Calculated properties

Pb2Mo6Nb6SiGe (space group R3) was studied in DFT-PBEsol, where its formation energy equals -0.09 eV/atom.

NbScSi (space group P4/nmm) was studied in PET-OMAD-S (machine-learned potential), where its volume equals 18.1 Å³/atom.

Within hybrid DFT (HSE06), OsCsNO3(010) surface (space group Pnma) (10.9 Å thick film) is found to have a mean distance to the nearest neighbour of 1.939 Å, a distance between the film's outermost nuclei of 10.21 Å and a shortest distance between two atoms of 1.665 Å.

Ni-site Cu in AlNi (space group I4_1/amd) (substituted fraction x = 1/18) was studied in vdW-DF2, where its density of states within about 0.4 eV of the Fermi level equals 0.257 states/eV per atom.

As-site Te in Co3AsO8 (space group R-3m) (substituted fraction x = 1/4) was studied in WC, where its density of states within about 0.4 eV of the Fermi level equals 0.710 states/eV per atom, its spin polarisation near the Fermi level equals -43.00 %, its net spin moment of the cell equals 6.233 μB and its largest spin moment on one atom equals 0.455 μB.

A freestanding sheet of MgTe (space group R-3m) (1-layer) was studied in HSE06+BSE, where its binding energy of the lowest direct exciton equals 0.838 eV and its energy of the lowest bright exciton equals 3.032 eV.

Sc8P4Se3S (space group Fmm2) was studied in hybrid DFT (HSE06), where its calculated band gap equals 0.00 eV.

The (100) surface of YFeF6 (space group C2/m) (5.2 Å film) was studied in DFT (LDA), where its net magnetic moment equals 0.62 μB/atom.

Sn5GeSe6 (space group C2/m) was studied in hybrid DFT (HSE06), where its calculated gap between filled and empty levels equals 0.000 eV.

Neutral antisite Cu on the S sublattice in ZrCu2SSeTe (space group P-1) (periodic cell with 24 atoms) was studied in r2SCANh (remark: doubtful), where its calculated widest gap near the Fermi level equals 0.380 eV and its calculated gap between filled and empty levels equals 0.380 eV.

Within DFT (r2SCAN), Y2LuNi3In3 (space group Amm2) is found to have a density of states within about 0.4 eV of the Fermi level of 0.658 states/eV per atom and an energy of mixing from YNiIn and LuNiIn in the P-62m structure of 1.560 meV/atom.

ScKSe2(11-20) surface (space group R3m) (17.7 Å thick film) was studied in DFT (r2SCAN), where its surface energy equals 0.53 J/m2.

Within DFT-PBEsol, Gd-site Ca in zircon-type VGdO4 (substituted fraction x = 1/6) is found to have a substitution energy of 4.05 eV.

AlPt5 (space group P-62m) was studied in MEAM (force field), where its bulk modulus equals 278 GPa.

Within hybrid DFT (HSE06), neutral antisite Pt on the Sc sublattice in Ga5PtSc3 (space group P-62m) (27-site supercell, all Δμ = 0 relative to the elemental phases) (remark: doubtful: it includes the strain energy of another functional's geometry) is found to have a formation energy of 2.12 eV.

A neutral V-on-Ag antisite in KAg2VO4 (space group I-42m) (32-atom cell, from the pure elements) was studied in hybrid DFT (HSE06) (remark: doubtful: it includes the strain energy of another functional's geometry), where its formation energy equals -1.90 eV.

The (100) surface of In5PAs2Sb2 (space group I-4m2) (6.6 Å film) was studied in hybrid DFT (HSE06), where its electron affinity equals 4.27 eV.

Within DFT (r2SCAN), Pt2Mo(001) surface (space group Immm) (4.1 Å thick film) is found to have a work function of 5.72 eV.

WTa3HfC5 (space group I4mm) was studied in PET-OMat-S (machine-learned potential), where its bulk modulus equals 302 GPa.

A neutral vacant Ni site (next to 6 Ni and 6 Pt) in Ni5Pt7 (space group P2/m) (periodic cell with 24 atoms) was studied in DFT (r2SCAN), where its density of states within about 0.4 eV of the Fermi level equals 1.036 states/eV per atom, its spin polarisation near the Fermi level equals -45.03 %, its net spin moment of the cell equals 12.95 μB and its largest spin moment on one atom equals 1.022 μB.

Within PBEsol+D3(BJ), a neutral vacant Te site in La5Si2Te (space group Fmmm) (periodic cell with 32 atoms) is found to have a density of states within about 0.4 eV of the Fermi level of 1.132 states/eV per atom.

Within r2SCAN+D3(BJ), Bi-site Mg in demicheleite-(Cl) (BiSCl) (12.5% Mg-doped) is found to have a lattice constant a of 8.407 Å, a lattice constant b of 3.984 Å, a lattice constant c of 9.055 Å, a mean distance from the doped site to its 5 nearest neighbours of 2.580 Å and a change in volume per atom of -2.064 %.

Within DFT (r2SCAN), a neutral vacant Co site (site 2 of 3) in Co9MoTi2 (space group R3m) (36-site supercell, all Δμ = 0 relative to the elemental phases) is found to have a formation energy of -0.03 eV.

Within MACE-MPA-0+D3(BJ) (machine-learned potential), AlIrNbLi (space group F-43m) is found to have a shear modulus (Hill average) of 103.4 GPa, a Young's modulus (Hill average) of 263.4 GPa, an elastic constant C11 of 279.2 GPa, an elastic constant C12 of 151.5 GPa, an elastic constant C44 of 142.8 GPa and a Poisson's ratio (Hill average) of 0.274.